{"compound": "NaSnBrF2", "space_group": "P21/m", "method": "r2SCAN", "field gradient Vzz (Na) [×10²¹ V/m²]": -0.48, "field gradient's asymmetry (Na)": 0.11, "quadrupole coupling size (Na) [MHz]": 1.20, "highest NQR line (Na) [MHz]": 0.604, "field gradient Vzz (Sn) [×10²¹ V/m²]": -17.3, "field gradient's asymmetry (Sn)": 0.18}
{"compound": "MgSe", "space_group": "P63/m", "method": "r2SCAN+rVV10", "distance to the next valence band [eV]": 0.00}
{"compound": "NbMnAu2", "space_group": "P4/mmm", "method": "r2SCAN", "nearest neighbours (Mn–Au) [Å]": 2.81, "nearest neighbours (Nb–Nb) [Å]": 2.89}
{"compound": "NiAsO2", "space_group": "P1", "method": "r2SCAN+U", "elastic constant (C24) [GPa]": 2.0, "elastic constant (C25) [GPa]": 10.0, "elastic constant (C26) [GPa]": 5.0, "elastic constant (C34) [GPa]": -2.1, "elastic constant (C35) [GPa]": 25.1, "elastic constant (C36) [GPa]": 1.3}